Computed values

hybrid DFT (HSE06) gives Cl5 Nb1 Rb2 Se1 [I4mm, No. 107] (at 2 GPa) a calculated band-gap energy of 2.43 eV.
TM predicts that Br5 Cl1 Cs2 Li4 [I-42m, No. 121] has a cell volume per atom of 27.9 Å^3/atom.
hybrid DFT (HSE06) gives Au7Ga [Fm-3m] (remark: doubtful: it includes the strain energy of another functional's geometry) an enthalpy of formation of -0.04 eV per atom.
DFT-PBEsol gives S2 Se1 Sr5 Te2 [C2/m, No. 12] a hole effective mass mh* harmonically averaged over directions of 0.414 mₑ, a Voigt–Reuss–Hill shear modulus of 27.20 GPa, a polycrystalline Young's modulus (Hill) of 67.33 GPa, a maximum zone-centre phonon frequency ω_max of the modelled cell of 198.6 1/cm, an energy relative to the composition-weighted average of Sr5S4Se and Sr5Te4Se in their C2/m forms of 30.16 meV atom⁻¹ and a Poisson's ratio νH in the Hill approximation of 0.238.
DFT (r2SCAN) predicts that Cd2 S5 Se1 Zn4 [R3m, No. 160] has a calculated direct band gap of 1.785 eV.
DFT (LDA) gives HfTiCu [I4mm] (+3% uniaxial strain along [100]) a density of states within about 0.2 eV of the Fermi energy of 0.651 states/eV per atom and an average vF of 3.200 10⁵ m/s.
HSE06+BSE gives ferroelectric orthorhombic HfO2 (-2% uniaxial strain parallel to [010]) a refractive index n at 589 nm with electron-hole interaction of 2.252. When unstrained HfO2 (phase not stated) is measured, the refractive index is 1.95 (infrared).
rev-vdW-DF2 gives In2Al2As3Sb [R3m] (+3% uniaxial strain along [1-100]) an E_strain of 4.841 meV atom⁻¹ and a uniaxial stress σ (positive in tension) of 2.004 GPa.
rSCAN predicts that ScHfIrCu [F-43m] has an enthalpy of formation of -0.69 eV per atom.
DFT (LDA) gives As1 F5 Tl2 [I4mm, No. 107] a cell volume per atom of 17.4 Å^3/atom.
GW (G0W0 from HSE06) gives Al1 Ga1 In2 P4 [Pmm2, No. 25] (fixed In2GaAlAs4 cell) a calculated direct band gap of 1.552 eV.
DFT-PBEsol gives Ag1 Au6 Li1 [Cmmm, No. 65] (+1.5% uniaxial strain parallel to [010]) (remark: without LO-TO splitting) a highest phonon wavenumber at q = 0 (without LO–TO splitting) of 290 1/cm.